crystal	space group	system	functional	remark	result
nickel monoaluminide (NiAl)	Pm-3m, cubic	step along [1-10] on the (110) surface, unreconstructed, one layer high, from the vicinal (3 3 -1) surface with terraces 8.6 Å wide, lowest-energy edge termination in PBEsol at midway chemical potentials, whose least coordinated atom is Al with 7 neighbours, with 0.5 more Al atoms per period than the crystal and its terraces would have, for the Al atom with 13 neighbours within 2.98 Å	PBEsol	-	outward displacement from the bulk position normal to the vicinal surface 0.08 Å; average change from bulk in the lengths of bonds to neighboring atoms 0.0 %
gaseous GeF2	-	name: difluorogermylene	ωB97X-D3(BJ)	-	net atomic charge of germanium in the Hirshfeld scheme 0.51 e; Hirshfeld charge q(F) per atom -0.26 e
otherwise H-passivated Si(001)-2×1 surface	-	reaction SiH3Cl(g) → SiH2Cl* + H* (dissociative adsorption) at the two atoms of one dimer (bare Si and bare Si), 2.36 nm² cell	r2SCAN+rVV10	this method missed its lab check on barriers	activation barrier relative to the adsorbed state 0.04 eV; transition-state energy relative to the separated reactants -0.38 eV; backward reaction barrier 2.06 eV
gallium monoarsenide (GaAs)	F-43m, cubic	in uniaxial strain normal to (111), lateral lattice held	r2SCAN	-	true stress σ at a tensile strain of 1.2% 1.78 GPa; true stress σ at a tensile strain of 3% 4.25 GPa; true stress σ at a tensile strain of 6% 7.79 GPa; true stress σ at a tensile strain of 9% 10.5 GPa; true stress σ at a tensile strain of 12% 12.3 GPa
methylated a-SiO2 (SiOCH model) with 2.8 Si-CH3 and 1.4 OH per nm²	-	reaction O-H* + Ru(cymene)(chd) → O-Ru(cymene)(chd·H)* (Ru(cymene)(chd) = (1,3-cyclohexadiene)(p-cymene)ruthenium) at a full inhibitor layer of (dimethylamino)trimethylsilane (bound by SiMe3(NMe2) + H* → SiC3H9* + C2H7N; 0.7 per nm²), 1.45 nm² cell, gas at 10 Pa	transition-state theory on rev-vdW-DF2//r2SCAN+rVV10	not checked against measurements; from a constrained structure, not a true saddle; one patch of a glass that a learned potential made; the product can fall back, so it assumes a further step that takes 1 s; the slab may have a lower form; with estimated vibrations	log10 of the net rate per site in s⁻¹ at 150 °C, for this reaction in the absence of competing ones -15.6; log10 of the net rate per site in s⁻¹ at 250 °C, for this reaction in the absence of competing ones -14.9; log10 of the net rate per site in s⁻¹ at 350 °C, for this reaction in the absence of competing ones -15.1
gas-phase dissociative electron attachment e⁻ + GeH2(NHMe2) → GeH(NHMe2) + H⁻	-	-	PBE0-D3(BJ)//ωB97X-D3(BJ)	not checked against measurements	thermochemical reaction threshold ΔE(0 K) 2.33 eV
amorphous In-Ga-Zn oxide (In:Ga:Zn = 1:1:2)	-	hydroxyl's O at interstitial H (charge -1; with two electrons trapped on metals)	HSE06 ΔSCF on r2SCAN geometries	a learned potential made the glass; without the cell's charged background, about 0.2 eV higher per unit of positive charge; some sites may ionize in a larger cell; some sites aren't minima in HSE06; most sites include a lasting rearrangement of the glass; most sites are probably less stable than at charge +1	average O 1s binding energy shift of 21 sites with respect to the O average in the defect-free film 1.13 eV; O 1s binding energy minus its mean over O atoms in the defect-free film, lowest of 21 sites 0.32 eV; O 1s chemical shift with respect to the average O 1s binding energy in the defect-free film, highest of 21 sites 1.92 eV; mean O 1s binding energy of the 4 sites bound to 1 In, 1 Ga and 1 Zn minus that of all O atoms in the defect-free film 1.15 eV; O 1s core-level binding energy shift relative to the O average in the defect-free film, averaged over the 9 sites bonded to 1 In and 2 Zn 1.03 eV
SiF3-N(SiH3)2 (silicon nitride cluster model) + HF2⁻ in water at the first intermediate of Si-N cleavage	-	3 further explicit waters, etchant at 1 mol/L, associative path; at this point: adduct	ωB97M-V/SMD//B3LYP-D4	-	bond order (Wiberg) of the Si–N linkage to the departing fragment 0.74; IAO charge on the central Si atom 1.99 e; IAO charge on the leaving N -1.34 e
single Zn interstitial in densified amorphous SiO2	-	mean over cells' lowest sites	r2SCAN+rVV10 on r2SCAN geometries	not checked against measurements; the glass is a bond-switching model	transition level ε(+2/0) measured from the VBM 2.73 eV
bare Cu(111)	-	reaction Hf(NMe2)4 → Hf(NMe2)3* + NMe2* (Hf(NMe2)4 = tetrakis(dimethylamido)hafnium) at a full inhibitor layer of 1,3-dimethylimidazol-2-ylidene (bound by IMe → C5H7N2* + ½ H2; 3.4 per nm²), less one molecule per cell,, 1.48 nm² cell	r2SCAN+rVV10	the inhibitors move aside, over an unknown barrier	r‡(Hf–N) for the reacting atoms 2.77 Å; r‡(N–Cu) for the reacting atoms 2.12 Å
InGaZnO4 quenched into the amorphous state at 270 K ps⁻¹	-	O atom (bonded to 2 In and 2 Zn; to 2 In and 1 Zn without the defect; 2.73 Å from the defect) at an O vacancy holding one H (charge -1; as H on metal; the missing O was bonded to 1 In, 1 Ga and 1 Zn; nearest metals Zn at 1.6 Å, In at 2.0 Å, Ga at 2.5 Å, Zn at 3.1 Å and Zn at 3.5 Å)	LAK on r2SCAN geometries	such values missed their lab check; a learned potential made the glass; it may ionize in a larger cell; metals trap two of the electrons, and in HSE06 such forms are almost never as stable as charge +1; includes a lasting rearrangement of the glass	¹⁷O QCC (C_Q) 1.09 MHz
β-gallium sesquioxide	-	Co on the Ga site, octahedral Ga site, neutral, 1e20 defects/cm³	HSE06 (partly with r2SCAN force constants) + T-matrix and Boltzmann transport	the same calculation in r2SCAN missed its lab check; the longest shear waves are probably too slow	mean defect scattering rate of 1 THz phonons 0.071 ns⁻¹
F–Y pair (neutral atoms, isolated)	-	lowest electronic state found, spin-unrestricted	scalar-relativistic Hartree-Fock	unlike r2SCAN's	N↑ − N↓ at 0.7 Å separation 2
aqueous conversion of [Mg(NH2OH)(OH)(H2O)4]⁺ (octahedral, singlet, ligand bound by 1 amine N, protonated at O on N) to [Mg(NH2OH)(OH)(H2O)3]⁺ (trigonal bipyramidal, singlet, ligand bound by 1 O on N, protonated at amine N)	-	balanced by liquid water; ligand, in any protonation state: hydroxylamine	LC-ωPBE-D3(BJ)/SMD//B3LYP-D4 with no outer waters	not checked against measurements	standard free energy change ΔG° at 25 °C 17.5 kJ/mol
amorphous Al2O3 with 7.2 OH per nm²	-	reaction [C2H3O2]* + MoO2Br2 → Br* + [C2H3O2]MoO2Br* at a full inhibitor layer of acetic acid (bound by AcOH + OH* → C2H3O2* + H2O; 5.4 per nm²), 1.11 nm² cell, gas at 10 Pa	transition-state theory on r2SCAN+rVV10	not checked against measurements; from a constrained structure, not a true saddle; one patch of a glass that a learned potential made; the reference layer relaxed to a lower form; the slab has a lower form; with estimated vibrations	lg(A/s⁻¹) for the forward reaction of the adsorbed reactant, T = 400 °C 13.2; log10 of the first-order rate constant for reaction of the adsorbed species, in s⁻¹, at 400 °C 2.4
isomerization of the cyclic adsorbate cyclo[CCHCHCHCH]* to ring-opened CHCHCHCHC* on Co(0001)	-	-	optB88-vdW//rev-vdW-DF2	the same calculation in rev-vdW-DF2 missed its lab check	forward barrier Ea,fwd, referenced to the adsorbed reactant 0.46 eV
pristine molybdenum (110) substrate	-	W atom (in F4W; bonded to 4 F, and to Mo of the surface) of the adsorbed product of the step WF5* → WF4* + F* (earlier: WF6 dissociates at its bond to F), coverage 0.89 per nm²	r2SCAN ΔSCF on r2SCAN+rVV10 geometries	its lab check passed, but had no case like this; its calibration, in a metal, may not carry over; the product may have lower forms; less sure for a transition metal in a compound	W 4f7/2 binding energy (referenced to the Fermi level, calibrated to one measured line) 32.94 eV
Ir(111), with a quarter layer of O in fcc hollows (2×2)	-	F atom (bonded to C, and to Ir of the surface) of intact adsorbed hexafluorobutadiene, coverage 0.98 per nm²	r2SCAN on r2SCAN+rVV10 geometries	at best metastable, as a reacted form is lower; a bond of the surface opens	Bader effective charge of fluorine in the ground state -0.62 e; Bader charge of F with the core hole (hole charge included) 0.01 e; ΔN_Bader of the adsorbate (core-hole state minus ground state, overestimates charge transfer) 0.54
Ru2Si	Pnma	Ru vacancy	r2SCAN	this method missed its lab check on diffusion in compounds	effective defect formation energy in the stoichiometric compound at 300 °C 1.48 eV
the reaction CH3C(CH)O* → CH3CO* + CH* on Ru(0001)	-	-	rev-vdW-DF2	-	r‡(C–C), breaking bond 1.78 Å; imaginary frequency of the transition state (magnitude, rigid slab) 459 cm⁻¹; transition-state net Bader charge of the adsorbate -0.77 e; ΔE_ZPE‡ for the forward reaction -0.08 eV
surface-hydroxylated anatase TiO2(001) (4.7 OH_t/nm²)	-	surface O atom (bonded to Ti; accepting an H bond from N, accepting 2 H bonds from O; 0.2 Å below the adsorbate-free surface's top heavy atom) beside reacted NH3 (turned into NH4 (with H from the slab, with no bond to the surface)), coverage 0.78 per nm²	r2SCAN+rVV10	the real surface's full reconstruction is left out; other products may be lower	d_O-Ti 1.72 Å; smallest hydrogen–acceptor separation in hydrogen bonds donated to this atom by oxygen 1.57 Å; H···acceptor distance of the hydrogen bond accepted from N 1.60 Å
amorphous In-Ga oxide (In:Ga = 3:1)	-	O atom (neighbours In at 2.04 Å (which has 5 O), In at 2.14 Å (6 O), In at 2.17 Å (5 O); 5.48 Å from the defect) at an O vacancy holding one H (charge 0; as H on metal; the missing O was bonded to 2 In and 2 Ga; nearest metals Ga at 2.0 Å, In at 2.3 Å, Ga at 2.4 Å, In at 2.4 Å and Ga at 3.4 Å)	r2SCAN	a learned potential made the glass; it may ionize in a larger cell; this form is never the stable one in HSE06	s contribution to the local spin moment in the PAW sphere 0.007 electrons; p-orbital spin population in the atom's PAW sphere 0.048 electrons
clean (01-12) surface of Cr2O3	-	reaction Cr* + NbF5(g) → [1 Nb in Cr's place, with 2 F adsorbed]* + CrF3(g) at a top Cr atom (originally bonded to 5 O), 1.32 nm² cell	rev-vdW-DF2//r2SCAN+rVV10	not checked against measurements	conversion-step reaction energy (negative = exothermic) 0.32 eV
gaseous InMeEt	-	name: ethyl(methyl)indium	ωB97M-V//ωB97X-D3(BJ)	not checked against measurements	vertical ionization potential 6.70 eV; adiabatic ionisation energy 5.75 eV; electron affinity at the fixed neutral geometry 0.79 eV; adiabatic electron affinity 1.25 eV; vertical electron detachment energy of the anion 1.47 eV
amorphous multicomponent oxide with In, Ga and Zn cations in a mole ratio of 3:1:1	-	O atom (bonded to 2 In and 1 Zn; 3.24 Å from the defect) at an O vacancy holding one H (charge -1; as H on metal; the missing O was bonded to 3 In; nearest metals In at 1.8 Å, In at 2.0 Å, In at 2.5 Å, Zn at 2.6 Å and In at 3.6 Å)	LAK on r2SCAN geometries	such values missed their lab check; a learned potential made the glass; metals trap two of the electrons, and in HSE06 such forms are almost never as stable as charge +1	¹⁷O QCC (C_Q) -4.47 MHz
the gas-phase dissociative electron attachment e⁻ + MoCl3Br → MoCl2Br⁻ + Cl	-	-	PBE0-D3(BJ)//ωB97X-D3(BJ)	not checked against measurements	thermochemical reaction threshold ΔE(0 K) 0.96 eV
Si2N2O (amorphous surface, NH2: 1.7 nm⁻², OH: 3.4 nm⁻², NH: 3.4 nm⁻²)	-	band of the rock of NH2 bonded to Si (mixed with the bend of OH bonded to Si; the lower in wavenumber of 2 such; one mode per cell), 1.2 nm² cell	rev-vdW-DF2	not checked against measurements; one small patch, and a learned potential made the glass	absolute IR intensity A per cell (E-field perpendicular to the surface) 25 km/mol
the aqueous equilibrium [WO(O2)2(OH)2]²⁻ + H2O2 ⇌ [WO(O2)3]²⁻ + 2 H2O	-	ligand, in any protonation state: peroxide	ωB97M-V/SMD//B3LYP-D4 with 12 explicit outer waters	not checked against measurements, and ωB97M-V/SMD's mean absolute error on binding constants is 1.8 log units	log_10 K (25 °C) 4.1; standard reaction free energy ΔG° at 25 °C -23.6 kJ/mol
polar orthorhombic hafnium(IV) oxide	Pca21, orthorhombic	Ru on the Hf site	DD-RSH-CAM	less sure for a partly filled d or f shell	transition level ε(-2/-4) measured from the VBM 5.69 eV; transition level ε(-2/-4) measured down from the CBM 1.42 eV
orthorhombic germanium(II) selenide	-	Al on the Ge site	r2SCAN+rVV10 with HSE06 band edges	this method missed its lab check on levels	zero-phonon energy for hole capture at a centre of charge -1 0.75 eV; Franck-Condon shift dFC for capture of a hole by a center of charge -1 0.43 eV; mean phonon energy ħω for hole capture at q = -1 12 meV; lower limit of the Huang-Rhys parameter for hole capture at q = -1 35.2; classical NMP hole-capture barrier (initial charge state -1) 0.06 eV
aqueous cleavage of the Sn-O bond of Sn(CH3)(OH)2-OSn(OH)2CH3 (a cluster model of a tin-oxo resist) by H2PO4⁻	-	3 further explicit waters, etchant at 1 mol/L, a path on which the metal first binds the new group	ωB97M-V/C-PCM//B3LYP-D4	this method missed its lab check; in ωB97M-V/SMD it lies below a neighboring minimum, so is no barrier from that side; includes the metal's uptake of water; the metal may hold too few waters; forms with a further bridge, which can be much lower, were left out	free energy of the hydrogen-transfer transition state TS2 with respect to the isolated reactants at 25 °C -44.7 kJ/mol
substitutional N on the O site in amorphous Ga-Zn-O (Ga:Zn = 1:2)	-	at an O site originally bonded to Ga at 1.86 Å, Ga at 1.87 Å, Zn at 2.00 Å, Fermi level at the conduction band minimum, against ½N2 and ½O2	DD-PBE0	a learned potential made the glass; not checked against measurements, and a related check on crystals missed; a single hole may be bound too weakly; one site in one model	formation energy of the defect in the 0 charge state 4.52 eV